First-principles data

Within DFT-PBEsol, Si₅C₃ (space group Cm) is found to have an electronic density of states near the Fermi level (within about 0.2 eV) of 0.109 states/eV per atom.